formula  case  method  remark  Ru 3d5/2 core-electron binding energy (CEBE) from EF on a scale anchored to one measured line [eV]  Ru 3d5/2 binding energy shift relative to the substrate peak [eV]
bare Ru(0001) slab  surface Ru atom (bonded to 9 Ru, and to 2 C of the adsorbate; 0.1 Å above the adsorbate-free surface's top heavy atom) beside intact adsorbed RuCpEt(CO)2, 0.99 nm⁻² coverage  PBEsol ΔSCF on r²SCAN+rVV10 geometries  its lab check passed, but had no case like this; at best metastable, as a reacted form is lower  279.69  -0.30